SiO2 (amorphous, 4.1 surface OH per nm²), C atom (in a molecule with no bond to the surface; bonded to 2 H, C and Si) of intact adsorbed (3-aminopropyl)triethoxysilane, adsorption density 0.69 nm⁻² / PBEsol ΔSCF on r2SCAN+rVV10 geometries (remark: its lab check passed, but had no case like this; one small patch, and a learned potential made the glass; the surface is metastable, as it has a lower form) / core-level C 1s binding energy (from the vacuum level of the adsorbate-free surface, calibrated to one measured line): 290.12 eV
hydroxylated α-Al2O3(0001) (15.3 bridging OH/nm²), C atom (in C9H21O3Ti; bonded to H, O and 2 C; one of 3 alike) of the adsorbed product of the step O-H* + Ti(OiPr)4 → O-Ti(OiPr)3* + iPrOH, adsorption density 0.73 nm⁻² / PBEsol ΔSCF on r2SCAN+rVV10 geometries (remark: its lab check passed, but had no case like this; the product may have lower forms) / core-level C 1s binding energy (from the vacuum level of the adsorbate-free surface, calibrated to one measured line): 290.35 eV
adsorbate-free Ru(0001), C atom (bonded to 2 H and C, and to 3 Ru of the surface) of intact adsorbed (2,4-dimethylpentadienyl)(ethylcyclopentadienyl)ruthenium, adsorption density 0.99 nm⁻² / RPBE ΔSCF on r2SCAN+rVV10 geometries (remark: its lab check passed, but had no case like this; partly dissociated, with a bond stretched by over 18%) / core-level C 1s binding energy (from the Fermi level, calibrated to one measured line): 284.82 eV
clean monoclinic HfO2(-111) surface, C atom (in C2H5S; bonded to 3 H and C) of reacted EtSH (split into C2H5S (on Hf) and H (on O)), adsorption density 0.76 nm⁻² / r2SCAN ΔSCF on r2SCAN+rVV10 geometries (remark: its lab check passed, but had no case like this; other products may be lower) / core-level C 1s binding energy (from the vacuum level of the adsorbate-free surface, calibrated to one measured line): 289.87 eV